La₂Nb₂O₅Se₂ (I4/mmm, No. 139); r2SCAN; 5d-projected local density of states at the Fermi level per eV per lanthanum atom 0.050; 4f-projected local density of states at the Fermi level per eV per lanthanum atom 0.046; 4d-projected local density of states at the Fermi level per eV per niobium atom 0.79; 2p-projected local density of states at the Fermi level per eV per oxygen atom 0.052; 4p-projected local density of states at the Fermi level per eV per selenium atom 0.014
MgPtIn (P-62m, No. 189); r2SCAN; 5d-projected local density of states at the Fermi level per eV per platinum atom 0.16; 5s-projected local density of states at the Fermi level per eV per indium atom 0.095; 5p-projected local density of states at the Fermi level per eV per indium atom 0.44
SrLaPt₂In₄ (Amm2, No. 38); r2SCAN; 4d-projected local density of states at the Fermi level per eV per strontium atom 0.43; 5d-projected local density of states at the Fermi level per eV per lanthanum atom 1.01; 4f-projected local density of states at the Fermi level per eV per lanthanum atom 0.082; 5d-projected local density of states at the Fermi level per eV per platinum atom 0.18; 5s-projected local density of states at the Fermi level per eV per indium atom 0.070; 5p-projected local density of states at the Fermi level per eV per indium atom 0.51
V₆WRe (P4/mmm, No. 123); r2SCAN; 3d-projected local density of states at the Fermi level per eV per vanadium atom 1.14; 5d-projected local density of states at the Fermi level per eV per tungsten atom 0.52; 5d-projected local density of states at the Fermi level per eV per rhenium atom 0.38
Sc₂Pt₄AlSn (Amm2, No. 38); r2SCAN; 3d-projected local density of states at the Fermi level per eV per scandium atom 0.38; 5d-projected local density of states at the Fermi level per eV per platinum atom 0.16; 3p-projected local density of states at the Fermi level per eV per aluminum atom 0.41; 5s-projected local density of states at the Fermi level per eV per tin atom 0.034; 5p-projected local density of states at the Fermi level per eV per tin atom 0.25
Sr₂Rh₅Zn₁₂ (R-3m, No. 166); r2SCAN; 4d-projected local density of states at the Fermi level per eV per strontium atom 0.96; 4d-projected local density of states at the Fermi level per eV per rhodium atom 1.11; 3d-projected local density of states at the Fermi level per eV per zinc atom 0.015
HfZrPd₂ (P4/mmm, No. 123); r2SCAN; 5d-projected local density of states at the Fermi level per eV per hafnium atom 1.14; 4d-projected local density of states at the Fermi level per eV per zirconium atom 1.46; 4d-projected local density of states at the Fermi level per eV per palladium atom 0.32
YTe₂Se (Cmcm, No. 63); r2SCAN+rVV10; 4d-projected local density of states at the Fermi level per eV per yttrium atom 0.028; 5s-projected local density of states at the Fermi level per eV per tellurium atom 0.026; 5p-projected local density of states at the Fermi level per eV per tellurium atom 0.24; 4p-projected local density of states at the Fermi level per eV per selenium atom 0.023